First-principles data

elementary step CH₃C(O)CHC(CH₂)O* + * → CH₂C(O)CHC(CH₂)O* + H* on Ir(100) / rev-vdW-DF2 / stretched C-H bond length in the TS geometry (bond breaking): 1.30 angstrom / absolute value of the transition-state imaginary frequency, frozen slab: 310 1/cm / net Bader charge on the adsorbate in the activated complex: -0.78 e / ΔZPE‡ (forward): -0.12 eV